Computed values

a mean-field microkinetic model on RPBE//rev-vdW-DF2 (worse than guessing on published processes) predicts that thermal ALD of MoSi2 on Mo/Si-terminated tetragonal MoSi2(110) from MoI4, then SiH3N(CH3)2 (doses: 10 Pa for 2 s then 100 Pa for 10 s, with 5 s purges) (remark: this model missed its lab check; growth from the precursor alone may be false; some by-products' volatility is assumed; saturation is unsure, as dense layers rebuild the surface) has a lowest temperature of the ALD window (scanned from 50 to 400 °C) of 250 °C and a highest temperature of the ALD window (scanned from 50 to 400 °C) of 325 °C.
a mean-field microkinetic model on r²SCAN+rVV10//rev-vdW-DF2 (worse than guessing on published processes) predicts that plasma-free ALD of Rh onto Rh(100) from (η5-MeC5H4)Rh(η4-1,3-C6H8) and O2, dosed in that order (doses: 10 Pa for 2 s then 100 Pa for 10 s, with 5 s purges, chd: 1,3-cyclohexadiene) (remark: this model missed its lab check; the model has no sink for the precursor's carbon, so any that stays limits growth; saturation is unsure, as dense layers rebuild the surface; near this end, the cycles swing, perhaps falsely, and their mean is taken) has a lowest temperature of the ALD window (scanned from 50 to 400 °C) of 225 °C.
a mean-field microkinetic model on RPBE//rev-vdW-DF2 (worse than guessing on published processes) predicts that tungsten thermal ALD on the W(110) surface by alternating WCl5 and H2 pulses (doses: 10 Pa for 2 s then 100 Pa for 10 s, with 5 s purges) (remark: this model missed its lab check; depends on steps whose barriers are unknown) has a lowest temperature of the ALD window (scanned from 50 to 400 °C) of 350 °C and a highest temperature of the ALD window (scanned from 50 to 400 °C) of 400 °C.